Computed values

When the (11-20) facet of ordered Mg0.5Zn0.5Se in R3m (t_film = 8.3 Å) is calculated with DFT-r2SCAN, the electron affinity χ is 3.39 eV. When a sheet of Bi2Sb4Se9 is calculated with r²SCAN+rVV10, the electron affinity χ is 4.84 eV. We ran PBE+D3(BJ) on a sheet of HfTi3N4Cl4 in Cmm2 (1 layer) (remark: doubtful) and found that its electron affinity χ is 5.72 eV. We ran DFT-PBE on a 2D slab of ordered Mo0.5W0.5Te2 and found that its electron affinity χ is 3.15 eV.